First-principles data

When tetragonal TaCu₂Al [P4mm] is calculated with DFT (PBEsol), the direction-averaged resistivity scaling figure of merit (ρ0λ) is 11.40 10⁻¹⁶ Ω m², the product of resistivity and electron mean free path in the ab plane is 10.91 10⁻¹⁶ Ω m², the product of resistivity and electron mean free path along the c direction is 12.54 10⁻¹⁶ Ω m², the νH is 0.320, the polycrystalline longitudinal elastic wave velocity vl is 5.035 km s⁻¹ and the transverse acoustic velocity vT in polycrystalline form is 2.593 km s⁻¹.
We ran DFT (PBEsol) on tetragonal PdIn₂ [P4/mmm] and found that its direction-averaged resistivity scaling figure of merit (ρ0λ) is 10.41 10⁻¹⁶ Ω m², its product of resistivity and electron mean free path in the ab plane is 10.87 10⁻¹⁶ Ω m², its product of resistivity and electron mean free path along the c direction is 9.592 10⁻¹⁶ Ω m², its νH is 0.368, its polycrystalline longitudinal elastic wave velocity vl is 3.542 km s⁻¹ and its transverse acoustic velocity vT in polycrystalline form is 1.618 km s⁻¹.
We ran DFT (PBEsol) on tetragonal RuIr₂Cu [P4/mmm] and found that its direction-averaged resistivity scaling figure of merit (ρ0λ) is 5.720 10⁻¹⁶ Ω m², its product of resistivity and electron mean free path in the ab plane is 4.898 10⁻¹⁶ Ω m², its product of resistivity and electron mean free path along the c direction is 8.614 10⁻¹⁶ Ω m², its νH is 0.263, its polycrystalline longitudinal elastic wave velocity vl is 5.562 km s⁻¹ and its transverse acoustic velocity vT in polycrystalline form is 3.154 km s⁻¹.
When tetragonal ScAuAg₂ [P4mm] is calculated with DFT (PBEsol), the direction-averaged resistivity scaling figure of merit (ρ0λ) is 12.78 10⁻¹⁶ Ω m², the product of resistivity and electron mean free path in the ab plane is 15.54 10⁻¹⁶ Ω m², the product of resistivity and electron mean free path along the c direction is 9.427 10⁻¹⁶ Ω m² and the νH is 0.358.
We ran DFT (PBEsol) on rhombohedral LaCuPdIn [R3m] and found that its direction-averaged resistivity scaling figure of merit (ρ0λ) is 11.55 10⁻¹⁶ Ω m², its product of resistivity and electron mean free path in the ab plane is 9.572 10⁻¹⁶ Ω m², its product of resistivity and electron mean free path along the c direction is 19.67 10⁻¹⁶ Ω m², its νH is 0.325, its polycrystalline longitudinal elastic wave velocity vl is 3.648 km s⁻¹ and its transverse acoustic velocity vT in polycrystalline form is 1.859 km s⁻¹.
We ran N12 on hexagonal CaCuB [P6̄m2] (remark: doubtful: it relaxed to a cell whose proportions differ from the given one's by over 8%) and found that its direction-averaged resistivity scaling figure of merit (ρ0λ) is 7.525 10⁻¹⁶ Ω m², its product of resistivity and electron mean free path in the ab plane is 7.336 10⁻¹⁶ Ω m², its product of resistivity and electron mean free path along the c direction is 7.934 10⁻¹⁶ Ω m², its νH is 0.371, its polycrystalline longitudinal elastic wave velocity vl is 5.105 km s⁻¹ and its transverse acoustic velocity vT in polycrystalline form is 2.308 km s⁻¹.
We ran DFT (PBEsol) on rhombohedral BaPdInAl [R3m] and found that its direction-averaged resistivity scaling figure of merit (ρ0λ) is 14.39 10⁻¹⁶ Ω m², its product of resistivity and electron mean free path in the ab plane is 11.83 10⁻¹⁶ Ω m², its νH is 0.305, its polycrystalline longitudinal elastic wave velocity vl is 3.663 km s⁻¹, its transverse acoustic velocity vT in polycrystalline form is 1.938 km s⁻¹ and its Debye temperature derived from elastic moduli is 217.0 K.
We ran DFT (PBEsol) on tetragonal Hf₂NiAu [P4mm] and found that its direction-averaged resistivity scaling figure of merit (ρ0λ) is 13.22 10⁻¹⁶ Ω m², its product of resistivity and electron mean free path in the ab plane is 12.19 10⁻¹⁶ Ω m², its product of resistivity and electron mean free path along the c direction is 15.92 10⁻¹⁶ Ω m², its νH is 0.319, its polycrystalline longitudinal elastic wave velocity vl is 4.004 km s⁻¹ and its transverse acoustic velocity vT in polycrystalline form is 2.064 km s⁻¹.
When tetragonal PtAuZn [I4mm] is calculated with DFT (PBEsol), the direction-averaged resistivity scaling figure of merit (ρ0λ) is 10.17 10⁻¹⁶ Ω m², the product of resistivity and electron mean free path in the ab plane is 10.21 10⁻¹⁶ Ω m², the product of resistivity and electron mean free path along the c direction is 10.10 10⁻¹⁶ Ω m², the νH is 0.384, the polycrystalline longitudinal elastic wave velocity vl is 3.840 km s⁻¹ and the transverse acoustic velocity vT in polycrystalline form is 1.664 km s⁻¹.
When tetragonal AgPt₂Zn [I4̄m2] is calculated with DFT (PBEsol), the direction-averaged resistivity scaling figure of merit (ρ0λ) is 11.03 10⁻¹⁶ Ω m², the product of resistivity and electron mean free path in the ab plane is 13.48 10⁻¹⁶ Ω m², the product of resistivity and electron mean free path along the c direction is 8.089 10⁻¹⁶ Ω m², the νH is 0.391, the polycrystalline longitudinal elastic wave velocity vl is 4.040 km s⁻¹ and the transverse acoustic velocity vT in polycrystalline form is 1.707 km s⁻¹.
We ran DFT (PBEsol) on SrPdTe [P-6m2] and found that its direction-averaged resistivity scaling figure of merit (ρ0λ) is 76.89 10⁻¹⁶ Ω m², its product of resistivity and electron mean free path in the ab plane is 77.09 10⁻¹⁶ Ω m², its product of resistivity and electron mean free path along the c direction is 76.48 10⁻¹⁶ Ω m², its νH is 0.310, its polycrystalline longitudinal elastic wave velocity vl is 3.750 km s⁻¹ and its transverse acoustic velocity vT in polycrystalline form is 1.967 km s⁻¹.
We ran DFT (PBEsol) on tetragonal HfRu₂Ga [P4/mmm] and found that its direction-averaged resistivity scaling figure of merit (ρ0λ) is 10.58 10⁻¹⁶ Ω m², its product of resistivity and electron mean free path in the ab plane is 12.06 10⁻¹⁶ Ω m², its product of resistivity and electron mean free path along the c direction is 8.495 10⁻¹⁶ Ω m², its νH is 0.314, its polycrystalline longitudinal elastic wave velocity vl is 5.219 km s⁻¹ and its transverse acoustic velocity vT in polycrystalline form is 2.716 km s⁻¹.
We ran DFT (PBEsol) on tetragonal ZnScSe₂ [P4/mmm] and found that its direction-averaged resistivity scaling figure of merit (ρ0λ) is 13.89 10⁻¹⁶ Ω m², its product of resistivity and electron mean free path in the ab plane is 12.57 10⁻¹⁶ Ω m², its product of resistivity and electron mean free path along the c direction is 17.57 10⁻¹⁶ Ω m², its νH is 0.323, its polycrystalline longitudinal elastic wave velocity vl is 4.636 km s⁻¹ and its transverse acoustic velocity vT in polycrystalline form is 2.369 km s⁻¹.
We ran DFT (PBEsol) on TiZn2Si [P4/mmm] and found that its direction-averaged resistivity scaling figure of merit (ρ0λ) is 14.23 10⁻¹⁶ Ω m², its product of resistivity and electron mean free path in the ab plane is 12.70 10⁻¹⁶ Ω m², its product of resistivity and electron mean free path along the c direction is 18.76 10⁻¹⁶ Ω m², its νH is 0.241, its polycrystalline longitudinal elastic wave velocity vl is 6.200 km s⁻¹ and its transverse acoustic velocity vT in polycrystalline form is 3.622 km s⁻¹.
When rhombohedral Zr₂CAs [R3m] is calculated with DFT (PBEsol), the direction-averaged resistivity scaling figure of merit (ρ0λ) is 11.39 10⁻¹⁶ Ω m², the product of resistivity and electron mean free path in the ab plane is 11.98 10⁻¹⁶ Ω m², the product of resistivity and electron mean free path along the c direction is 10.38 10⁻¹⁶ Ω m², the νH is 0.330, the polycrystalline longitudinal elastic wave velocity vl is 6.043 km s⁻¹ and the transverse acoustic velocity vT in polycrystalline form is 3.043 km s⁻¹.
We ran DFT (PBEsol) on tetragonal VMo₃ [P4/mmm] and found that its direction-averaged resistivity scaling figure of merit (ρ0λ) is 7.579 10⁻¹⁶ Ω m², its product of resistivity and electron mean free path in the ab plane is 7.524 10⁻¹⁶ Ω m², its product of resistivity and electron mean free path along the c direction is 7.689 10⁻¹⁶ Ω m², its νH is 0.311, its polycrystalline longitudinal elastic wave velocity vl is 6.585 km s⁻¹ and its transverse acoustic velocity vT in polycrystalline form is 3.451 km s⁻¹.
When tetragonal WRuPtNi [I4̄m2] is calculated with DFT (PBEsol), the direction-averaged resistivity scaling figure of merit (ρ0λ) is 9.667 10⁻¹⁶ Ω m², the product of resistivity and electron mean free path in the ab plane is 11.17 10⁻¹⁶ Ω m², the product of resistivity and electron mean free path along the c direction is 7.619 10⁻¹⁶ Ω m², the νH is 0.304, the polycrystalline longitudinal elastic wave velocity vl is 5.498 km s⁻¹ and the transverse acoustic velocity vT in polycrystalline form is 2.918 km s⁻¹.
When ZrInGa2 [I-4m2] is calculated with DFT (PBEsol), the direction-averaged resistivity scaling figure of merit (ρ0λ) is 16.36 10⁻¹⁶ Ω m², the product of resistivity and electron mean free path in the ab plane is 15.77 10⁻¹⁶ Ω m², the product of resistivity and electron mean free path along the c direction is 17.68 10⁻¹⁶ Ω m², the νH is 0.226, the polycrystalline longitudinal elastic wave velocity vl is 4.996 km s⁻¹ and the transverse acoustic velocity vT in polycrystalline form is 2.972 km s⁻¹.
We ran DFT (PBEsol) on tetragonal MgZrRuAg [P4mm] and found that its direction-averaged resistivity scaling figure of merit (ρ0λ) is 14.72 10⁻¹⁶ Ω m², its product of resistivity and electron mean free path in the ab plane is 18.90 10⁻¹⁶ Ω m², its product of resistivity and electron mean free path along the c direction is 10.20 10⁻¹⁶ Ω m², its νH is 0.314, its polycrystalline longitudinal elastic wave velocity vl is 4.633 km s⁻¹ and its transverse acoustic velocity vT in polycrystalline form is 2.411 km s⁻¹.
We ran r2SCAN meta-GGA on tetragonal Ti₃Pd₂Zn [P4mm] and found that its direction-averaged resistivity scaling figure of merit (ρ0λ) is 14.62 10⁻¹⁶ Ω m², its product of resistivity and electron mean free path in the ab plane is 12.59 10⁻¹⁶ Ω m² and its product of resistivity and electron mean free path along the c direction is 21.57 10⁻¹⁶ Ω m².
When HfCuAg [I4mm] is calculated with DFT (PBEsol), the direction-averaged resistivity scaling figure of merit (ρ0λ) is 19.18 10⁻¹⁶ Ω m², the product of resistivity and electron mean free path in the ab plane is 14.97 10⁻¹⁶ Ω m², the product of resistivity and electron mean free path along the c direction is 43.80 10⁻¹⁶ Ω m² and the νH is 0.399.
We ran DFT (PBEsol) on cubic SrMg₂In [F4̄3m] and found that its direction-averaged resistivity scaling figure of merit (ρ0λ) is 16.97 10⁻¹⁶ Ω m², its νH is 0.265, its polycrystalline longitudinal elastic wave velocity vl is 3.859 km s⁻¹, its transverse acoustic velocity vT in polycrystalline form is 2.181 km s⁻¹ and its Debye temperature derived from elastic moduli is 242.8 K.
We ran DFT (PBEsol) on tetragonal NbZn₂Si [P4/mmm] and found that its direction-averaged resistivity scaling figure of merit (ρ0λ) is 9.325 10⁻¹⁶ Ω m², its product of resistivity and electron mean free path in the ab plane is 8.304 10⁻¹⁶ Ω m², its product of resistivity and electron mean free path along the c direction is 12.36 10⁻¹⁶ Ω m², its νH is 0.308, its polycrystalline longitudinal elastic wave velocity vl is 5.635 km s⁻¹ and its transverse acoustic velocity vT in polycrystalline form is 2.966 km s⁻¹.
When AgLaPtAu [R3m] is calculated with DFT (PBEsol), the direction-averaged resistivity scaling figure of merit (ρ0λ) is 17.14 10⁻¹⁶ Ω m², the product of resistivity and electron mean free path in the ab plane is 13.94 10⁻¹⁶ Ω m², the product of resistivity and electron mean free path along the c direction is 31.76 10⁻¹⁶ Ω m², the νH is 0.368, the polycrystalline longitudinal elastic wave velocity vl is 3.290 km s⁻¹ and the transverse acoustic velocity vT in polycrystalline form is 1.501 km s⁻¹.